Calculated properties

LaYRu2Si4 in #6 by r²SCAN => stiffness matrix element C44 70.5 GPa, stiffness matrix element C55 60.1 GPa, stiffness matrix element C66 77.6 GPa, stiffness matrix element C15 -12.7 GPa, stiffness matrix element C25 21.2 GPa, stiffness matrix element C35 -19.2 GPa
Cu2RhBr6 in #12 by r2SCAN+U+rVV10 => magnetic moment 0.1 μ_B/atom
CaCoZnP in #129 by r²SCAN => EFG Vzz (Ca) -1.84 ×10²¹ V/m², asymmetry parameter of the electric field gradient at Ca 0.00, abs(CQ) for Ca 1.82 MHz, highest ν_NQR(Ca) 0.390 MHz, EFG Vzz (Co) -0.89 ×10²¹ V/m², asymmetry parameter of the electric field gradient at Co 0.00
CaIr4As12 in Im-3, 193Ir Mössbauer spectrum by r²SCAN => Ir isomer shift relative to Ir metal -0.26 mm/s
Ba4HgI5 in #71 by r2SCAN+rVV10 => separation of the two highest valence bands in the VBM spin channel 0.43 eV
Cu2V2O7 in #15 by r2SCAN+U => 3d orbital population per Cu atom (occupied states) 9.2, occupied Cu 3d band centre relative to the VBM -3.48 eV, 3d orbital population per V atom (occupied states) 2.9, occupied V 3d band centre relative to the VBM -3.84 eV, 2p orbital population per O atom (occupied states) 4.9, occupied O 2p band centre relative to the VBM -3.04 eV
La2Pt6AlSi in #59 by r²SCAN => L* value 77, a* 1, b* value 4, CIELAB chroma 4
CrPSe3 in Pnma by r2SCAN+rVV10 => width of the fully spin-polarized energy window below the VBM 0.35 eV, E_CBM(opposite spin) − E_CBM 0.36 eV